Q: What does r²SCAN+rVV10 give for orthorhombic Bi2AgSbS5 (No. 36)?
A: The average atomic basin volume of silver from Bader analysis is 20.8 Å³, the average atomic basin volume of bismuth from Bader analysis is 23.8 Å³, the average atomic basin volume of antimony from Bader analysis is 20.9 Å³ and the average atomic basin volume of sulfur from Bader analysis is 26.2 Å³.

Task: estimate the r²SCAN result for monoclinic Ru2Zr3Sc2 (No. 12).
Answer: average atomic basin volume of scandium from Bader analysis 13.4 Å³, average atomic basin volume of zirconium from Bader analysis 20.0 Å³ and average atomic basin volume of ruthenium from Bader analysis 29.3 Å³